First-principles data

Within RPBE, diffusion of the substitutional Cl–Al-vacancy pair along the Σ3 (111)[1-10] STGB of CsCl-type RhAl (remark: not checked against measurements) is found to have a segregation energy from the same defect in bulk RhAl (negative if bound) of -1.63 eV.